Ca$_{2}$PdAu [#38]; HSE06 hybrid DFT; density of states N(E) averaged over approximately E$_{F}$ ± 0.2 eV: 0.374 states/eV per atom; average electron speed at the Fermi level: 6.159 10⁵ m/s
Sr$_{2}$ZrPdO$_{6}$ [#225]; r2SCAN meta-GGA (remark: doubtful); orientationally averaged effective hole mass (harmonic average): 2.091 m_e